First-principles data

an α-In2Se3-type monolayer of GaInSe2Te with Se-Ga-Te-In-Se stacking from the bottom (polar form: 4-fold metal down, uniform switching, fixed cell, starting 4-fold down and 6-fold up, s = path length over all atoms) was studied in r2SCAN+rVV10 (remark: not checked against measurements; rough, as the gap is nearly or fully closed; the gap closes away from the polar form, so it's sensitive to the k-mesh), where its energy relative to the start at s = 2.45 Å equals 147.0 meV per 5-atom cell, its energy relative to the start at s = 2.75 Å equals 173.1 meV per 5-atom cell, its energy relative to the start at s = 3.14 Å equals 225.9 meV per 5-atom cell, its energy relative to the start at s = 3.49 Å equals 285.9 meV per 5-atom cell, its energy relative to the start at s = 3.87 Å equals 293.0 meV per 5-atom cell and its energy relative to the start at s = 4.23 Å equals 291.3 meV per 5-atom cell.